Computed values

At the ωB97X-D3(BJ) level, the transition state for the insertion reaction SiBr4 + SiHCl → SiHBrClSiBr3 in the gas phase (singlet PES) shows a breaking Si–Br bond length of 2.28 angstrom, a breaking-bond Si-Br MBO of 0.95, an interatomic distance of the nascent Si-Si bond of 2.74 angstrom, a Mayer BO (Si-Si, forming) of 0.46, a bond-forming Si···Br distance of 2.63 angstrom and a Mayer bond index for the forming Si-Br bond of 0.48.

According to RPBE ΔSCF on r²SCAN+rVV10 geometries, a Si atom (bonded to 2 H, and to N of the surface) of intact adsorbed SiH2 on pristine TiN(100) (areal coverage of 0.86 per square nanometer) (remark: not checked against measurements) has a XPS chemical shift of Si 2p3/2 vs. Si bonded to 2 H in SiH2(g) (adsorbate-free surface work function added) of -5.19 eV.